First-principles data

Ba2Au3Sn (Pmm2, #25)
functional: DFT-r2SCAN
electrons per atom (filled shells, Sn 5p): 3.4
band centre from the Fermi level (filled shells, Sn 5p): -2.12 eV

CePdSb2 (P4/nmm, #129)
functional: DFT-r2SCAN
electrons per atom (filled shells, Sb 5s): 1.6
band centre from the Fermi level (filled shells, Sb 5s): -9.38 eV
electrons per atom (filled shells, Sb 5p): 3.4
band centre from the Fermi level (filled shells, Sb 5p): -2.80 eV

IrGeAs (P2_1/c, #14)
functional: DFT-r2SCAN
electrons per atom (filled shells, Ir 5d): 7.9
band centre from the Fermi level (filled shells, Ir 5d): -3.39 eV
electrons per atom (filled shells, Ge 4s): 1.5
band centre from the Fermi level (filled shells, Ge 4s): -8.49 eV
electrons per atom (filled shells, Ge 4p): 2.6
band centre from the Fermi level (filled shells, Ge 4p): -3.72 eV

BaN (C2/m, #12)
functional: r2SCAN+rVV10
electrons per atom (filled shells, Ba 5p): 5.9
band centre from the Fermi level (filled shells, Ba 5p): -13.81 eV
electrons per atom (filled shells, N 2p): 3.8
band centre from the Fermi level (filled shells, N 2p): -4.52 eV

SrAgAlGe2 (I-4m2, #119)
functional: DFT-r2SCAN
electrons per atom (filled shells, Ge 4p): 3.3
band centre from the Fermi level (filled shells, Ge 4p): -3.45 eV

Hf5PtZn4 (P4/mmm, #123)
functional: DFT-r2SCAN
electrons per atom (filled shells, Hf 5d): 3.4
band centre from the Fermi level (filled shells, Hf 5d): -2.40 eV
electrons per atom (filled shells, Pt 5d): 8.8
band centre from the Fermi level (filled shells, Pt 5d): -4.42 eV
electrons per atom (filled shells, Zn 3d): 9.9
band centre from the Fermi level (filled shells, Zn 3d): -7.62 eV

Sc2Ti4Si3N3 (C2/c, #15)
functional: DFT-r2SCAN
electrons per atom (filled shells, Sc 3d): 1.8
band centre from the Fermi level (filled shells, Sc 3d): -2.80 eV
electrons per atom (filled shells, Ti 3d): 2.8
band centre from the Fermi level (filled shells, Ti 3d): -2.91 eV
electrons per atom (filled shells, Si 3p): 3.0
band centre from the Fermi level (filled shells, Si 3p): -3.81 eV

SrCuCr2O8 (P-1, #2)
functional: r2SCAN+U
electrons per atom (filled shells, Cu 3d): 9.1
band centre from the valence band top (filled shells, Cu 3d): -3.16 eV
electrons per atom (filled shells, Cr 3d): 3.9
band centre from the valence band top (filled shells, Cr 3d): -3.98 eV
electrons per atom (filled shells, O 2p): 4.7
band centre from the valence band top (filled shells, O 2p): -2.52 eV

Sr3Ce2UN6 (C2/m, #12)
functional: DFT-r2SCAN
electrons per atom (filled shells, U 5f): 2.6
band centre from the Fermi level (filled shells, U 5f): -1.65 eV
electrons per atom (filled shells, N 2p): 4.1
band centre from the Fermi level (filled shells, N 2p): -2.70 eV

CaNiAs (I4_1md, #109)
functional: DFT-r2SCAN
electrons per atom (filled shells, Ni 3d): 9.0
band centre from the Fermi level (filled shells, Ni 3d): -1.64 eV
electrons per atom (filled shells, As 4s): 1.7
band centre from the Fermi level (filled shells, As 4s): -11.27 eV
electrons per atom (filled shells, As 4p): 4.4
band centre from the Fermi level (filled shells, As 4p): -3.28 eV

Cu4Sb (I4/m, #87)
functional: DFT-r2SCAN
electrons per atom (filled shells, Cu 3d): 9.8
band centre from the Fermi level (filled shells, Cu 3d): -3.38 eV
electrons per atom (filled shells, Sb 5s): 1.7
band centre from the Fermi level (filled shells, Sb 5s): -10.23 eV
electrons per atom (filled shells, Sb 5p): 4.0
band centre from the Fermi level (filled shells, Sb 5p): -4.72 eV

SrMgAg4 (F-43m)
functional: DFT-r2SCAN
electrons per atom (filled shells, Ag 4d): 9.9
band centre from the Fermi level (filled shells, Ag 4d): -4.87 eV

BiGaO3 (Pnma)
functional: DFT-r2SCAN
electrons per atom (filled shells, Ga 4p): 0.8
band centre from the valence band top (filled shells, Ga 4p): -4.64 eV
electrons per atom (filled shells, O 2p): 5.0
band centre from the valence band top (filled shells, O 2p): -2.92 eV

Ce5Ru19P12 (P-62m, #189)
functional: DFT-r2SCAN
electrons per atom (filled shells, Ce 5d): 2.5
band centre from the Fermi level (filled shells, Ce 5d): -2.90 eV
electrons per atom (filled shells, Ce 4f): 1.0
band centre from the Fermi level (filled shells, Ce 4f): -0.92 eV
electrons per atom (filled shells, Ru 4d): 7.4
band centre from the Fermi level (filled shells, Ru 4d): -2.69 eV

La2Ni3Si6 (Cmmm, #65)
functional: DFT-r2SCAN
electrons per atom (filled shells, La 5d): 2.4
band centre from the Fermi level (filled shells, La 5d): -2.91 eV
electrons per atom (filled shells, La 4f): 0.2
band centre from the Fermi level (filled shells, La 4f): -1.99 eV
electrons per atom (filled shells, Ni 3d): 8.9
band centre from the Fermi level (filled shells, Ni 3d): -2.52 eV

Hf4Co2Zn5 (P2/m, #10)
functional: DFT-r2SCAN
electrons per atom (filled shells, Hf 5d): 3.5
band centre from the Fermi level (filled shells, Hf 5d): -2.29 eV
electrons per atom (filled shells, Co 3d): 7.9
band centre from the Fermi level (filled shells, Co 3d): -2.21 eV
electrons per atom (filled shells, Zn 3d): 9.9
band centre from the Fermi level (filled shells, Zn 3d): -7.34 eV

Pd8AlSb2 (Immm, #71)
functional: DFT-r2SCAN
electrons per atom (filled shells, Pd 4d): 9.4
band centre from the Fermi level (filled shells, Pd 4d): -3.14 eV
electrons per atom (filled shells, Al 3p): 2.0
band centre from the Fermi level (filled shells, Al 3p): -3.90 eV
electrons per atom (filled shells, Sb 5s): 1.5
band centre from the Fermi level (filled shells, Sb 5s): -10.47 eV

ZrTaNb2Co2 (Fmm2, #42)
functional: DFT-r2SCAN
electrons per atom (filled shells, Zr 4d): 3.2
band centre from the Fermi level (filled shells, Zr 4d): -2.10 eV
electrons per atom (filled shells, Ta 5d): 4.0
band centre from the Fermi level (filled shells, Ta 5d): -2.07 eV
electrons per atom (filled shells, Nb 4d): 4.3
band centre from the Fermi level (filled shells, Nb 4d): -2.02 eV

Sr2MnMoO6 (I4/m)
functional: r2SCAN+U
electrons per atom (filled shells, Mn 3d): 5.1
band centre from the valence band top (filled shells, Mn 3d): -2.64 eV
electrons per atom (filled shells, Mo 4d): 3.3
band centre from the valence band top (filled shells, Mo 4d): -5.86 eV
electrons per atom (filled shells, O 2p): 5.1
band centre from the valence band top (filled shells, O 2p): -3.81 eV

C24H18N10O10 (P-1)
functional: r2SCAN+rVV10
electrons per atom (filled shells, C 2p): 2.6
band centre from the valence band top (filled shells, C 2p): -5.08 eV
electrons per atom (filled shells, H 1s): 0.6
band centre from the valence band top (filled shells, H 1s): -6.21 eV
electrons per atom (filled shells, O 2p): 4.4
band centre from the valence band top (filled shells, O 2p): -3.57 eV

CoAsP (P2_1/c, #14)
functional: DFT-r2SCAN
electrons per atom (filled shells, P 3p): 3.4
band centre from the valence band top (filled shells, P 3p): -3.94 eV

BaZnIrO5 (C2/c, #15)
functional: DFT-r2SCAN
electrons per atom (filled shells, Ba 5p): 5.9
band centre from the valence band top (filled shells, Ba 5p): -10.71 eV
electrons per atom (filled shells, Zn 3d): 9.9
band centre from the valence band top (filled shells, Zn 3d): -5.24 eV
electrons per atom (filled shells, Ir 5d): 6.1
band centre from the valence band top (filled shells, Ir 5d): -4.99 eV

Y5Fe2Te2 (Cmcm, #63)
functional: r2SCAN+rVV10
electrons per atom (filled shells, Te 5p): 4.5
band centre from the Fermi level (filled shells, Te 5p): -4.06 eV

La4Ni13C4 (Cmmm, #65)
functional: DFT-r2SCAN
electrons per atom (filled shells, La 5d): 2.4
band centre from the Fermi level (filled shells, La 5d): -2.94 eV
electrons per atom (filled shells, La 4f): 0.3
band centre from the Fermi level (filled shells, La 4f): -2.06 eV
electrons per atom (filled shells, Ni 3d): 8.8
band centre from the Fermi level (filled shells, Ni 3d): -2.05 eV

Rh2PtSn (P4/mmm)
functional: DFT-r2SCAN
electrons per atom (filled shells, Rh 4d): 8.3
band centre from the Fermi level (filled shells, Rh 4d): -2.42 eV
electrons per atom (filled shells, Pt 5d): 8.9
band centre from the Fermi level (filled shells, Pt 5d): -3.52 eV
electrons per atom (filled shells, Sn 5s): 1.4
band centre from the Fermi level (filled shells, Sn 5s): -8.06 eV

BaScAsH2 (Cmcm, #63)
functional: DFT-r2SCAN
electrons per atom (filled shells, Ba 5p): 6.0
band centre from the valence band top (filled shells, Ba 5p): -13.39 eV
electrons per atom (filled shells, Sc 3d): 1.7
band centre from the valence band top (filled shells, Sc 3d): -2.52 eV
electrons per atom (filled shells, As 4s): 1.7
band centre from the valence band top (filled shells, As 4s): -10.26 eV

MgWRh6 (P4/mmm, #123)
functional: DFT-r2SCAN
electrons per atom (filled shells, W 5d): 4.7
band centre from the Fermi level (filled shells, W 5d): -3.37 eV
electrons per atom (filled shells, Rh 4d): 8.3
band centre from the Fermi level (filled shells, Rh 4d): -2.81 eV

Heusler LuPd2In
functional: DFT-r2SCAN
electrons per atom (filled shells, Lu 5d): 2.0
band centre from the Fermi level (filled shells, Lu 5d): -3.04 eV
electrons per atom (filled shells, Lu 4f): 14
band centre from the Fermi level (filled shells, Lu 4f): -4.93 eV
electrons per atom (filled shells, Pd 4d): 9.3
band centre from the Fermi level (filled shells, Pd 4d): -3.30 eV

CoSnF4 (P-1, #2)
functional: r2SCAN+U
electrons per atom (filled shells, Co 3d): 7.1
band centre from the valence band top (filled shells, Co 3d): -2.48 eV
electrons per atom (filled shells, Sn 5s): 1.7
band centre from the valence band top (filled shells, Sn 5s): -3.51 eV
electrons per atom (filled shells, Sn 5p): 0.8
band centre from the valence band top (filled shells, Sn 5p): -4.02 eV

C10H5Ag2N3O4 (Cc, #9)
functional: r2SCAN+rVV10
electrons per atom (filled shells, N 2p): 3.5
band centre from the valence band top (filled shells, N 2p): -5.00 eV
electrons per atom (filled shells, H 1s): 0.6
band centre from the valence band top (filled shells, H 1s): -6.89 eV

K2LaReO6 (Fm-3m, #225)
functional: DFT-r2SCAN
electrons per atom (filled shells, K 3p): 6.0
band centre from the valence band top (filled shells, K 3p): -12.03 eV
electrons per atom (filled shells, La 5d): 1.2
band centre from the valence band top (filled shells, La 5d): -2.48 eV
electrons per atom (filled shells, La 4f): 0.2
band centre from the valence band top (filled shells, La 4f): -1.53 eV

Cr3Se3S (Cm)
functional: DFT-r2SCAN
electrons per atom (filled shells, Cr 3d): 4.7
band centre from the Fermi level (filled shells, Cr 3d): -2.81 eV
electrons per atom (filled shells, Se 4p): 4.6
band centre from the Fermi level (filled shells, Se 4p): -3.91 eV
electrons per atom (filled shells, S 3p): 4.7
band centre from the Fermi level (filled shells, S 3p): -4.18 eV